Calculated properties

At the r2SCAN meta-GGA level, an O atom (bonded to 2 In, 1 Ga and 1 Zn; 3.26 Å from the defect) at an O vacancy (charge +2; the missing O was bonded to 2 In and 1 Zn; nearest metals In at 1.9 Å, In at 2.3 Å, Zn at 2.4 Å, Ga at 3.4 Å and Ga at 3.5 Å) in amorphous InGaZnO$_4$ (remark: such values missed their lab check; a learned potential made the glass; includes a lasting rearrangement of the glass) shows a ¹⁷O C_Q of 3.71 MHz and a quadrupolar asymmetry of 0.78.